{"formula": "NH₂/NH-terminated β-Si₃N₄(0001) with 6.0 NH₂ nm⁻² and 6.0 NH nm⁻²", "case": "C atom (bonded to 2 H, and to N of the surface) of intact adsorbed CH2, adsorbate coverage of 0.67 per nm²", "xc": "r2SCAN on r2SCAN+rVV10 geometries", "remark": "at best metastable, as a reacted form is lower", "ground-state QTAIM charge of C [e]": -0.03, "Bader charge on C in the core-hole state, including the charge of the hole [e]": -0.71, "core-hole-induced increase in the adsorbate's Bader electron count (overestimates CT)": 0.64}
{"formula": "clean W(110)", "case": "C atom (bonded to 3 H and C; C-C 1.50 Å) of intact adsorbed acetone, adsorbate coverage of 0.88 per nm²", "xc": "r2SCAN on r2SCAN+rVV10 geometries", "ground-state QTAIM charge of C [e]": -0.06, "Bader charge on C in the core-hole state, including the charge of the hole [e]": -1.12, "core-hole-induced increase in the adsorbate's Bader electron count (overestimates CT)": 0.52}
{"formula": "H/Ru(0001) (1 ML, fcc hollow)", "case": "C atom (in C11H24N3Zr, which has no bond to the surface; bonded to 3 H and N; C-N 1.44 Å) of reacted ZrCp(NMe2)3 (turned into C11H24N3Zr (with H from the slab, with no bond to the surface)), adsorbate coverage of 0.99 per nm²", "xc": "r2SCAN on r2SCAN+rVV10 geometries", "remark": "other products may be lower; the hole is probably overscreened in this small cell; a charge-transfer final state, so the main line may lie higher", "Bader charge on C in the core-hole state, including the charge of the hole [e]": -0.76, "core-hole-induced increase in the adsorbate's Bader electron count (overestimates CT)": 0.49}
{"formula": "gaseous N,N'-diisopropylformamidine (HiPr-fmd)", "case": "C atom (bonded to H, N and 2 C; C-N 1.46 Å, C-C 1.52 to 1.53 Å), one molecule in free space", "xc": "r2SCAN on r2SCAN+rVV10 geometries", "ground-state QTAIM charge of C [e]": 0.41, "Bader charge on C in the core-hole state, including the charge of the hole [e]": -0.70}
{"formula": "clean (001)-oriented C54 TiSi₂ surface", "case": "C atom (in CH3; bonded to 3 H, and to Si and Ti of the surface) of reacted GaMe3 (split into C2H6Ga (on Si and Ti) and CH3 (on Si and Ti)), adsorbate coverage of 0.64 per nm²", "xc": "r2SCAN on r2SCAN+rVV10 geometries", "remark": "the thin slab distorts; the surface is metastable, as it has a lower form; other products may be lower", "ground-state QTAIM charge of C [e]": -0.68, "Bader charge on C in the core-hole state, including the charge of the hole [e]": -1.35, "core-hole-induced increase in the adsorbate's Bader electron count (overestimates CT)": 0.47}
{"formula": "amorphous Al2O3 with 7.2 OH per nm²", "case": "C atom (in a molecule with no bond to the surface; bonded to H and 2 C; one of 2 alike) of intact adsorbed pyrrole, coverage 0.90 per nm²", "xc": "r2SCAN on r2SCAN+rVV10 geometries", "remark": "one small patch, and a learned potential made the glass; the surface is metastable, as it has a lower form; a bond of the surface opens", "ground-state QTAIM charge of C [e]": -0.09, "Bader charge on C in the core-hole state, including the charge of the hole [e]": -1.22, "core-hole-induced increase in the adsorbate's Bader electron count (overestimates CT)": 0.09}
{"formula": "dimerized Si(100) (2×1) fully covered by OH/H pairs, one per dimer, with the OH groups in line along one side of the row", "case": "C atom (in CHF2; bonded to H and 2 F, and to O of the surface) of reacted CF2 (turned into CHF2 (with H from the slab, on O)), adsorbate coverage of 0.85 per nm²", "xc": "r2SCAN on r2SCAN+rVV10 geometries", "remark": "other products may be lower; less sure, as electrons probably drifted into a level that the hole pulls down", "Bader charge on C in the core-hole state, including the charge of the hole [e]": 0.72, "core-hole-induced increase in the adsorbate's Bader electron count (overestimates CT)": 0.75}
{"formula": "a-SiO₂ (4.1 Si-CH₃/nm²)", "case": "C atom (in a molecule with no bond to the surface; bonded to H and 2 C; one of 5 alike) of intact adsorbed benzaldehyde, adsorbate coverage of 0.69 per nm²", "xc": "r2SCAN on r2SCAN+rVV10 geometries", "remark": "one small patch, and a learned potential made the glass; at best metastable, as a reacted form is lower", "ground-state QTAIM charge of C [e]": -0.08, "Bader charge on C in the core-hole state, including the charge of the hole [e]": -1.25, "core-hole-induced increase in the adsorbate's Bader electron count (overestimates CT)": 0.07, "difference between the highest and lowest initial-state C 1s shifts of like atoms [eV]": 0.21}
{"formula": "clean Ir(111)", "case": "C atom (in C6H5CoO; bonded to O and Co, and to Ir of the surface) of the adsorbed product of the step CoCp(CO)2 → Co(C5H5)(CO)* + CO*, adsorbate coverage of 0.98 per nm²", "xc": "r2SCAN on r2SCAN+rVV10 geometries", "remark": "the product may have lower forms", "ground-state QTAIM charge of C [e]": 0.84, "Bader charge on C in the core-hole state, including the charge of the hole [e]": 0.15, "core-hole-induced increase in the adsorbate's Bader electron count (overestimates CT)": 1.05}
{"formula": "surface-hydroxylated m-HfO₂(1̄11) (2.3 OH_t and 2.3 OH_br per nm²)", "case": "C atom (bonded to H and 2 C; one of 5 alike) of intact adsorbed benzaldehyde, adsorbate coverage of 0.76 per nm²", "xc": "r2SCAN on r2SCAN+rVV10 geometries", "ground-state QTAIM charge of C [e]": 0.02, "Bader charge on C in the core-hole state, including the charge of the hole [e]": -1.23, "core-hole-induced increase in the adsorbate's Bader electron count (overestimates CT)": 0.12, "difference between the highest and lowest initial-state C 1s shifts of like atoms [eV]": 0.41}
{"formula": "clean RuAl(110) slab", "case": "C atom (bonded to 2 O and C, and to Ru of the surface) of intact adsorbed EtCOOH, adsorbate coverage of 1.00 per nm²", "xc": "r2SCAN on r2SCAN+rVV10 geometries", "ground-state QTAIM charge of C [e]": 0.90, "Bader charge on C in the core-hole state, including the charge of the hole [e]": -0.01, "core-hole-induced increase in the adsorbate's Bader electron count (overestimates CT)": 0.82}
{"formula": "amorphous InGaZnO4 with 6.9 OH per nm²", "case": "C atom (in C2H6GaO; bonded to 3 H and C) of the adsorbed product of the step O-GaEt2* + H2O → O-GaEt(OH)* + C2H6 (earlier: GaEt3 binds at O-H and loses Et as C2H6), coverage 0.86 per nm²", "xc": "r2SCAN on r2SCAN+rVV10 geometries", "remark": "one small patch, and a learned potential made the glass; the surface is metastable, as it has a lower form; the product may have lower forms", "ground-state QTAIM charge of C [e]": 0.05, "Bader charge on C in the core-hole state, including the charge of the hole [e]": -1.06, "core-hole-induced increase in the adsorbate's Bader electron count (overestimates CT)": 0.13}